{"compound": "ZrTiTa2Nb4Ge4", "space_group": "Pmm2", "system": "on the lattice of ZrTiTa2V4Ge4", "method": "DFT-PBEsol", "theoretical band gap Eg [eV]": 0.0}
{"compound": "Pt3Pd2Co4Fe", "space_group": "Pmm2", "system": "under an applied pressure of 10 GPa", "method": "DFT-PBEsol", "lattice parameter a [Å]": 2.619, "lattice constant b [Å]": 3.619, "unit cell dimension c [Å]": 13.11, "D_calc [g cm⁻³]": 14.56, "mean nearest-neighbour distance [Å]": 2.584, "d_min(Fe–first shell) [Å]": 2.598}
{"compound": "cadmium metastannate (CdSnO3)", "space_group": "R-3", "system": "under an applied pressure of 10 GPa", "method": "DFT-r2SCAN", "conduction-band effective mass [m0]": 0.22}
{"compound": "ordered Mg0.25Cd0.75O", "space_group": "Cmmm", "system": "Immm ordering", "method": "DFT-r2SCAN", "average volume per atom [A^3/atom]": 12}
{"compound": "Cd4Sn2Se3Te3", "space_group": "Cm", "method": "DFT-HSE06", "theoretical band gap Eg [eV]": 1.2}
{"compound": "W4S6TeSe", "space_group": "P1", "method": "r2SCAN+D3(BJ)", "formation energy [eV/atom]": -0.8}
{"compound": "SnPb4Se5", "space_group": "R-3m", "method": "PET-MAD-S 1.6 (machine-learned potential)", "formation energy [eV/atom]": -0.6}
{"compound": "Ti2HfN", "space_group": "Cmc2_1", "method": "DFT-r2SCAN", "lattice parameter a [Å]": 3.125, "lattice constant b [Å]": 15.38, "unit cell dimension c [Å]": 4.946, "D_calc [g cm⁻³]": 8.052, "mean nearest-neighbour distance [Å]": 2.125}
{"compound": "Mo2WO6", "space_group": "C222", "method": "DFT-HSE06", "remark": "doubtful: it includes the strain energy of another functional's geometry", "formation energy [eV/atom]": -1.3}
{"compound": "ZnSnS2", "space_group": "P6_3mc", "system": "using the SnZnSe2 cell parameters", "method": "GW (G0W0@r2SCAN)", "theoretical band gap Eg [eV]": 1.8}
{"compound": "Sc2C", "space_group": "P-3m1", "system": "-2.25% biaxial strain in the (0001) plane, other dimensions held", "method": "DFT-HSE06", "theoretical band gap Eg [eV]": 0.0}
{"compound": "chalcopyrite ZnGeP2", "space_group": "I-42d", "system": "+1% uniaxial strain along [110]", "method": "DFT-HSE06", "lattice parameter a [Å]": 5.498, "unit cell dimension c [Å]": 10.69, "D_calc [g cm⁻³]": 4.110, "mean nearest-neighbour distance [Å]": 2.343, "d_min(Zn–first shell) [Å]": 2.381, "longest Zn–X distance (X = first-shell neighbor) [Å]": 2.390, "expt.": "unstrained ZnGeP2 (I-42d): a = 5.465 Å; unstrained ZnGeP2 (chalcopyrite, I-42d): density 4.17 g/cm³"}
{"compound": "ordered Mg0.125Hg0.875Te", "space_group": "I-42m", "system": "using the MgCd7Te8 cell parameters", "method": "DFT-HSE06", "theoretical Eg^dir [eV]": 0.311}
{"compound": "TiMoSSe3", "space_group": "Pm", "system": "using the HfTiSSe3 cell parameters", "method": "DFT-HSE06", "net magnetization [μB per atom]": 0.3}
{"compound": "Zn3Ni7", "space_group": "C2/m", "method": "DFT-r2SCAN", "density of electronic states g(E) within roughly 0.2 eV on either side of the Fermi level [states/eV per atom]": 0.676, "spin polarization P close to the Fermi level [%]": -47.38, "maximum spin magnetic moment on a single atom [μ_B]": 0.485}
{"compound": "AuPtMo", "space_group": "Cmmm", "system": "using the MoPdPt cell parameters", "method": "DFT-r2SCAN", "bulk modulus [GPa]": 305}
{"compound": "AlCo2Ta", "space_group": "Fm-3m", "system": "(001)-plane biaxial strain: -0.5%", "method": "MVS", "theoretical band gap Eg [eV]": 0.0}
{"compound": "Pt4Co", "space_group": "I4/mmm", "system": "FM", "method": "DFT-PBEsol", "lattice parameter a [Å]": 2.721, "unit cell dimension c [Å]": 19.17, "D_calc [g cm⁻³]": 19.64, "mean nearest-neighbour distance [Å]": 2.648}
{"compound": "TiSn4SSe9", "space_group": "P3m1", "method": "DFT-HSE06", "theoretical band gap Eg [eV]": 0.8}
{"compound": "CoPt2Ni8", "space_group": "C2/m", "system": "-0.5% biaxial strain in the (010) plane", "method": "HISS", "density of electronic states g(E) within roughly 0.4 eV on either side of the Fermi level [states/eV per atom]": 0.269, "spin polarization P close to the Fermi level [%]": -22.90, "maximum spin magnetic moment on a single atom [μ_B]": 1.962}
{"compound": "InB3N2P2", "system": "nanosheet", "method": "DFT (LDA)", "remark": "doubtful", "ionization potential [eV]": 5.1}
{"compound": "CuLaF6", "space_group": "R-3", "method": "PBEsol+DMFT", "largest screened d-shell local moment in the paramagnetic phase [μ_B]": 1.795, "largest unscreened (instantaneous) d-shell local moment [μ_B]": 1.843}
{"compound": "IrRhGa4", "space_group": "P4/mmm", "method": "PET-OMAD-S (machine-learned potential)", "GH [GPa]": 25.03, "E_VRH [GPa]": 70.40, "elastic modulus C11 [GPa]": 163.8, "elastic modulus C12 [GPa]": 101.7, "elastic modulus C13 [GPa]": 109.0, "elastic modulus C33 [GPa]": 159.6}
{"compound": "CsK3S2", "space_group": "P-4m2", "system": "on the lattice of CsRb3S2", "method": "DFT-r2SCAN", "conduction-band effective mass [m0]": 0.38}
{"compound": "Hf5NbC3", "space_group": "P31m", "method": "r2SCAN+D3(BJ)+SOC", "average volume per atom [A^3/atom]": 16}
{"compound": "AlCoMn", "space_group": "I4mm", "method": "DFT-HSE06", "remark": "doubtful", "average volume per atom [A^3/atom]": 13}
{"compound": "Sn2Ge2SeSTe2", "space_group": "Pm", "method": "DFT-HSE06", "average volume per atom [A^3/atom]": 27}
{"compound": "Al2SSe2", "space_group": "Immm", "method": "DFT-PBEsol", "formation energy [eV/atom]": -0.8}
{"compound": "HfScNO2", "space_group": "I2_12_12_1", "system": "(001)-plane biaxial strain: -1%", "method": "DFT-HSE06", "average volume per atom [A^3/atom]": 12}
{"compound": "NbW4Mo5", "space_group": "P4/mmm", "method": "r2SCAN+rVV10", "average volume per atom [A^3/atom]": 16}
{"compound": "YGeTaO6", "space_group": "P-31m", "method": "rSCAN", "remark": "doubtful: it includes the strain energy of another functional's geometry", "formation energy [eV/atom]": -2.9}
{"compound": "ordered MgS0.25Se0.75", "space_group": "Pmm2", "method": "DFT-HSE06", "theoretical band gap Eg [eV]": 3.6}